First-principles data

In$_{2}$O$_{3}$ with an amorphous structure, O atom (bonded to 3 In; 3.13 Å from the defect) at an O vacancy (charge +2; the missing O was bonded to 3 In; nearest metals In at 2.1 Å, In at 2.2 Å, In at 2.4 Å, In at 2.8 Å and In at 3.3 Å)
functional: r2SCAN
remark: not checked against measurements; a learned potential made the glass; without the cell's charged background, about 0.2 eV higher per unit of positive charge; with the core hole its sign may differ
initial-state O 1s binding-energy shift (relative to its element's mean in the defect-free film): -0.05 eV
initial-state O 1s binding-energy shift (relative to the same atom without the defect): 0.20 eV